Crystal; Space group; System; Theory; Result
CrCu5; Cmmm; on the lattice of CrPt5; DFT (r2SCAN); calculated energy gap 0.00 eV
Sn3HfO8; C222, No. 21; -; hybrid DFT (HSE06); K0 178 GPa
In5GaTe8; I-4; -; PET-MAD-S 1.6 (machine-learned potential); atomic volume 33.0 Å³ per atom
CsKCa2P2; P4mm, No. 99; -; LDA+SOC; "elastic stiffness constant C13 19.74 GPa; elastic stiffness constant C33 45.67 GPa; elastic stiffness constant C44 2.79 GPa; νH 0.352"
CoIr4Zn; P4/mmm, No. 123; in the unit cell of CoPt4Zn; hybrid DFT (HSE06); total magnetic moment per atom 0.16 μ_B/atom
TiSnS2Se2; P-3m1, No. 164; -; SCAN+rVV10; calculated smallest direct gap 0.255 eV
Zr3AlN; Cmcm, No. 63; uniaxial strain ∥ [001]: +3%; HSEsol; calculated energy gap 0.00 eV
SnCd3SeTe3; Amm2, No. 38; -; hybrid DFT (HSE06); calculated smallest direct gap 1.451 eV